{"formula": "N vacancy close to the GaN(0001)/Al2O3 interface", "case": "0.9 Å into the GaN from interface 2, the N face, (000-1), of GaN against Al2O3, at a site bonded to 1 Al + 3 Ga, Fermi level at the VBM of GaN, against N2 molecules", "xc": "HISS", "remark": "one site in one model; not checked against measurements", "formation energy (charge +2) [eV]": -1.11, "formation energy (charge +1) [eV]": 0.04, "formation energy (charge 0) [eV]": 3.93, "formation energy (charge -1) [eV]": 8.30}
{"formula": "Ru(0001) (clean surface)", "case": "bis(ethylcyclopentadienyl)ruthenium adsorbed on a full inhibitor layer of chlorotrimethylsilane (bound by SiMe3Cl → SiC3H8Cl* + ½ H2; 1.9 per nm²), 1.57 nm² surface unit cell", "xc": "rev-vdW-DF2//r2SCAN+rVV10", "remark": "not checked against measurements", "molecular adsorption energy (negative if bound) [eV]": -0.89}
{"formula": "cubic AlP", "case": "substitutional tungsten impurity at the aluminum site (W_Al), +1 charge state with 2 unpaired e⁻", "xc": "HSE06", "on-site force constant of W (in any direction) [eV/Å²]": 18.9}
{"formula": "hydroxylated monoclinic ZrO2 (001) slab, 7.5 bridging OH per nm²", "case": "etch step *Zr + *OH + HF(g) → *Zr-F + H2O(g) (HF turning OH into H2O), surface unit cell of 1.07 nm²", "xc": "RPBE//r2SCAN+rVV10", "remark": "not checked against measurements; a better way to the gas may need less", "desorption energy of the gaseous product [eV]": -0.08}
{"formula": "InP (F-43m) with Bi on 6.25% of the P sites (1.2×10²¹ cm⁻³)", "case": "periodic array of neutral dopants, at the undoped r2SCAN+rVV10 lattice, no spin-orbit coupling", "xc": "r2SCAN", "remark": "not checked against measurements", "band velocity relative to the undoped band's (corrected for the array's band folding, conduction band, at the level that one electron per dopant would reach)": 1.02, "spectral weight kept by the unfolded band (conduction band, at the level that one electron per dopant would reach) [%]": 87, "share of the band on Bi (conduction band, at the level that one electron per dopant would reach) [%]": 1.2, "share of the band on the replaced atom before doping (conduction band, at the level that one electron per dopant would reach) [%]": 2.6}
{"formula": "amorphous In-Ga-Zn oxide (In:Ga:Zn = 5:1:3)", "case": "Zn atom (bonded to 4 O; to 5 O without the defect; 2.54 Å from the defect) at an O vacancy holding one H (charge +1; as H on metal; the missing O was bonded to 2 In, 1 Ga and 1 Zn; nearest metals In at 2.0 Å, In at 2.2 Å, Zn at 2.5 Å, Ga at 2.8 Å and Zn at 3.6 Å)", "xc": "LAK on r2SCAN geometries", "remark": "such values missed their lab check; a learned potential made the glass; the structure isn't a minimum in HSE06", "quadrupole coupling C_Q of ⁶⁷Zn [MHz]": -20.5}
{"formula": "Pd (single atom) / free-standing pristine 1L 1H-NbS2", "xc": "r2SCAN+rVV10 on rev-vdW-DF2 geometries", "remark": "not checked against measurements; noisy, as this method makes the sheet falsely magnetic", "barrier to pass through the sheet from where it lands [eV]": 3.29}
{"formula": "amorphous InGaZnO4 (a-InGaZnO4)", "case": "Ga atom (bonded to 5 O; to 6 O without the defect; 3.97 Å from the defect) at an O vacancy (charge +2; the missing O was bonded to 1 In, 1 Ga and 1 Zn; nearest metals In at 2.1 Å, Zn at 2.2 Å, Ga at 2.4 Å, Zn at 2.9 Å and Zn at 3.0 Å)", "xc": "LAK on r2SCAN geometries", "remark": "such values missed their lab check; a learned potential made the glass", "quadrupole coupling C_Q of ⁷¹Ga [MHz]": 14.2}